Calculated properties

## amorphous SiO2 with 4.1 OH per nm², band of the bend of OH bonded to Si (mixed with the Si-O stretch of OH bonded to Si; motion of the slab's own bonds; the 3rd highest in wavenumber of 3 such; 2 modes per cell) at the reacting site before the step O-H* + SiMe3(OMe) → O-SiMe2(OMe)* + CH4, 1.5 nm² cell
rev-vdW-DF2 results
remark: such values missed their lab check in r2SCAN+rVV10; one small patch, and a learned potential made the glass
harmonic wavenumber (intensity-weighted mean): 846 cm-1